rev-vdW-DF2 predicts that Si/Ti-terminated TiSi(210) with O at the transition state for inward diffusion (axes b < c < a, 1.0 O atoms/nm², between its most stable site up to 2.15 Å deep and that 2.15 to 4.3 Å deep) has a height of O above the clean surface's top atoms of -3.02 Å, a distance from O to the nearest Si of 1.72 Å, a distance from O to the nearest Ti of 1.93 Å and a Bader charge of O of -1.49 e.